Calculated properties

Sr3Ag8In3 [C2/m], neutral In-on-Ag antisite (6-fold site), 28-atom cell, from the pure elements / DFT-LDA (remark: doubtful: it includes the strain energy of another functional's geometry) / defect formation enthalpy ΔHf -0.57 eV
SnCuYS3 [Ama2, No. 40], silver replacing copper, 1 of 6 replaced / GGA-PBEsol / ΔE_sub 0.49 eV
Co3IrSc2 [R-3m, No. 166], neutral scandium-on-iridium antisite, 24-site supercell / optPBE-vdW / average DOS within approximately ±0.4 eV of the Fermi level 1.266 states/eV per atom
Ni2Co3Fe2, thin (100)-oriented layer, slab thickness of about 8 Å, indexed in the ordered cell, Fe atoms nearest the surface replaced with Cu / HSE / magnetic moment per atom 1.50 Bohr magnetons per atom
SnGe9 [I-4m2] / GGA-PBEsol / average DOS within approximately ±0.4 eV of the Fermi level 0.062 states/eV per atom
AlGa3As3Sb [R3m, No. 160] / HSE / computed energy band gap 0.79 eV
SiSn [Fmmm] / r²SCAN+rVV10 / average DOS within approximately ±0.4 eV of the Fermi level 0.107 states/eV per atom
BiSnIn [F-43m, No. 216] / PET-OMat-S (machine-learned potential) (remark: without LO-TO splitting) / top zone-centre optical mode 95 1/cm